Simulation summary

monoclinic V2Mo5 (C2/m) by r²SCAN => average volume per atom 15 Å³/atom
Mo2Zn (P-3m1) by MS1 => calculated band gap Eg 0.0 eV
tetragonal HfCrN (P4/nmm) by LDA => DOS within ~0.4 eV of EF 0.515 states/eV per atom
monoclinic LuSc3C3 (Cc) by GGA-PBEsol (remark: doubtful: the gap is so narrow that the bands may be inverted) => electron effective mass 0.09 m0
tetragonal V3Te2 (I4/mmm), neutral vacancy on the tellurium sublattice (v_Te), 25-atom host supercell, Te-rich regime by r²SCAN (remark: doubtful: it includes the strain energy of another functional's geometry) => defect formation energy 0.8 eV
δ′-Ti2N, fluorine at the nitrogen position (FN), site fraction 1/10 by PET-MAD-S 1.6 (machine-learned potential) => substitution energy E_sub 1.2 eV
tetragonal Rb4IrO4 (I4/m), (100) face, 12.2 Å slab by GGA-PBEsol (remark: not the ground state) => maximum local spin moment 1.247 Bohr magnetons
monoclinic SrVSbO6 (Cm) by r²SCAN (remark: doubtful) => mh* (harmonic average over directions) 2.376 m0
trigonal Ca2MnI6 (P-31m), 2D form, thickness 1 layer by r²SCAN+rVV10 => calculated band gap Eg 3.0 eV
BaPb2Br3I3 (P-6) by GGA-PBEsol => formation energy -1.3 eV per atom
trigonal GaB2P2Sb (P3m1), (11-20) face, 7.2 Å slab by r²SCAN => specific surface energy 0.8 J m⁻²
tetragonal HfTiNbSn (P4mm) by PET-OMat-S (machine-learned potential) => formation energy -0.3 eV per atom